Simulation summary

Nb2MnAl3 (P63/mmc) by DFT (r2SCAN) => calculated energy band gap 0.00 eV
Sr3Zn2 (R-3c) by DFT (r2SCAN) => resistivity–mean free path product along the worst axis 53.3 ×10⁻¹⁶ Ω m², spin polarization of the current 27 %
Sc2CoPdC (P4/mmm) by DFT (r2SCAN) => electronic density of states at the Fermi level N(EF) 0.52 per eV per atom
Sc5Al2Sb (I4/mcm) by DFT (r2SCAN) => ΔEf -0.56 eV atom⁻¹
Sr3Pt2Sb4 (C2/m) by r²SCAN+rVV10 => color coordinate L* 70, CIELAB a* (+ red, − green) 0.00, CIE 1976 b* coordinate -5, C* value in CIELAB color space 5
Th2CoB10 (Pbam) by DFT (r2SCAN) => interband ε2 at 0.5 eV 40, interband ε2 at 0.75 eV 24, interband ε2 at 1 eV 23, interband ε2 at 1.25 eV 20, interband ε2 at 1.5 eV 16, interband ε2 at 2 eV 9.9
Sc2Ni4AlGe3 (P-4m2) by DFT (r2SCAN) => Vzz at the Sc nucleus 2.01 ×10²¹ V/m², scandium electric field gradient (EFG) asymmetry parameter 0.68, Sc quadrupolar coupling constant CQ (absolute value) 10.7 MHz, highest ν_NQR(Sc) 2.17 MHz, Vzz at the Al nucleus -1.60 ×10²¹ V/m², aluminum electric field gradient (EFG) asymmetry parameter 0.00
ScAl2Si (I4/mmm) by DFT (r2SCAN) => resistivity–mean free path product along the worst axis 14.2 ×10⁻¹⁶ Ω m²